Calculated properties

Compound, Symmetry, Case, Functional, Remark, Result
amorphous SiO2 with 4.1 OH per nm², -, "band of the antisymmetric Si-O stretch of O bonded to two Si (one mode per cell) at the reacting site before the step O-H* + O-SiH3* → (O)2SiH2* + H2 (earlier: SiH3(NiPr2) binds at O-H and loses NiPr2 as HNiPr2), 1.5 nm² cell", rev-vdW-DF2, "one small patch, and a learned potential made the glass", mean internuclear distance r of the bonds taking part in the stretch 1.654 Å
monoclinic HfO2, P21/c, "S on O's site next to a vacancy of O, charge +1, spin 1/2, on the O site with 3 Hf at a mean 2.08 Å and the O site with 3 Hf at a mean 2.08 Å, about C1 symmetry, nucleus: Hf with 7 O at 2.04 to 2.24 Å, 3.89 Å from the atom with the most spin", HSE, "hardly checked against measurements for such a metal; the orbital term is left out, and may be large; the isotropic part lacks core polarization", A_iso(¹⁷⁷Hf) 13.2 MHz; ¹⁷⁷Hf anisotropic hyperfine parameter b (A∥ = a + 2b) -0.34 MHz